crystal  space group  functional  result  measured
aluminum vanadium oxide AlVO₄  C2/m  r2SCAN  D_calc 2.51 g/cc; signed distance to the hull of all other phases (positive above) 27 meV per atom; atomization energy per atom 6.10 eV per atom  -
cesium sodium titanium oxide CsNaTiO₃  Cmcm  PBE  D_calc 4.24 g/cc; signed distance to the hull of all other phases (positive above) 0 meV per atom; atomization energy per atom 5.15 eV per atom  -
Ca2MnOsO6  P21/c  r²SCAN+U  D_calc 6.13 g/cc; signed distance to the hull of all other phases (positive above) -13 meV per atom  -
Ni3Ti2O8  C2/m  r²SCAN+U  D_calc 4.64 g/cc; signed distance to the hull of all other phases (positive above) 157 meV per atom  -
VI₂Br  C2/m  r²SCAN+rVV10  D_calc 4.84 g/cc; signed distance to the hull of all other phases (positive above) 6 meV per atom; atomization energy per atom 3.18 eV per atom  -
yttrium gallium germanide Y₃GaGe  Pnma  r2SCAN  D_calc 5.09 g/cc; signed distance to the hull of all other phases (positive above) 120 meV per atom; atomization energy per atom 4.51 eV per atom; density of states at the Fermi level 0.55 per eV per atom  -
YRh3C  Pm-3m  r2SCAN  D_calc 9.51 g/cc; signed distance to the hull of all other phases (positive above) 8 meV per atom; atomization energy per atom 6.16 eV per atom; density of states at the Fermi level 0.09 per eV per atom  -
yttrium ruthenium silicide YRu₃Si₂  P6/mmm  r2SCAN  D_calc 7.77 g/cc; signed distance to the hull of all other phases (positive above) 113 meV per atom; atomization energy per atom 6.09 eV per atom; density of states at the Fermi level 0.59 per eV per atom  -
PON  I4̄m2  r2SCAN  D_calc 2.50 g/cc; signed distance to the hull of all other phases (positive above) 24 meV per atom; atomization energy per atom 4.93 eV per atom  -
calcium beryllium silicide CaBe₂Si₂  I4/mmm  PBE  D_calc 2.52 g/cc; atomization energy per atom 3.93 eV per atom; density of states at the Fermi level 0.21 per eV per atom  -
calcium vanadium oxide Ca₂VO₄  P4₂/ncm  r²SCAN+U  D_calc 3.83 g/cc; signed distance to the hull of all other phases (positive above) 9 meV per atom  -
Zr₂CS MAX phase  -  r2SCAN  D_calc 6.06 g/cc; signed distance to the hull of all other phases (positive above) -55 meV per atom; atomization energy per atom 7.04 eV per atom; density of states at the Fermi level 0.18 per eV per atom  density = 6.2 g/cm³ (theoretical density from lattice parameters)